First-principles data

Formula & System & Theory & Remark & Segregation energy from the film's middle (negative if favorable) [eV per Si] \\
\hline
unsupported 6-cation-layer HfO₂ (101) slab cleaved from the tetragonal P42/nmc phase & indexed on a 3.6 × 3.6 × 5.2 Å cell, bare, doped with 1 Si for Hf per 45 Å² cell, dopants in the outermost cation layer & one-shot HSE06 on r2SCAN+rVV10 orbitals and geometries & the same calculation in r2SCAN+rVV10 missed its lab check; the doped film is only metastable & -0.451 \\